Computed values

- decomposition of surface-bound Rh(cyclo-CH2CHCHCHCHCH) to adsorbed Rh and adsorbed cyclo-CH2CHCHCHCHCH on rhodium (100): harmonic transition-state theory on r2SCAN+rVV10//rev-vdW-DF2 (remark: the same calculation in rev-vdW-DF2 missed its lab check on barriers) base-10 logarithm of the per-site reverse rate constant in s⁻¹ at 300 °C and unit coverages 8.6